Calculated properties

When a surface Hf atom (bonded to 6 O, and to O of the adsorbate; 1.6 Å below the adsorbate-free surface's top heavy atom) beside the adsorbed product of the step O-Hf(NEtMe)3* + H2O → O-Hf(NEtMe)2(OH)* + HNEtMe (earlier: Hf(NEtMe)4 binds at O-H and loses NEtMe as HNEtMe) on (-111)-oriented monoclinic HfO2 after surface hydroxylation (2.3 × 10¹⁴ terminal and 2.3 × 10¹⁴ bridging OH groups/cm²) (θ = 0.76 nm⁻²) is calculated with r2SCAN ΔSCF on r2SCAN+rVV10 geometries (remark: its lab check passed, but had no case like this; the product may have lower forms; less sure for a transition metal in a compound), the hafnium 4f7/2 core-electron binding energy shift (ΔCEBE) from the same level in the substrate is 0.15 eV, the Hf 4f7/2 BE shift from the substrate line (initial-state part only) is 0.02 eV and the final-state term of ΔE_B(Hf 4f7/2) relative to the substrate peak is 0.13 eV.